hybrid DFT (HSE06) run on Ag2 Ir3 O8 (C2/m) finished: size of the largest magnetic moment inside any iridium atomic sphere = 0.74 μ_B, size of the largest magnetic moment inside any oxygen atomic sphere = 0.28 μ_B
DFT (r2SCAN) run on Al1 Nb1 Zr2 (Cmcm) finished: average Bader volume per Zr atom = 17.4 Å³, average Bader volume per Nb atom = 22.9 Å³, average Bader volume per Al atom = 21.6 Å³